Calculated properties

[GGA-PBEsol] Rb3ClBr2 (P-3m1): θ_D from the mean sound velocity = 148.2 K
[r²SCAN] AgRhW2 (I4/mmm): formation energy per atom = 0.44 eV per atom
[TASK] CsN2P (Fd-3m): calculated E_g (direct) = 4.088 eV
[MACE-MPA-0 (machine-learned potential)] Ni3YZn2 (P6/mmm): bulk elastic modulus = 106 GPa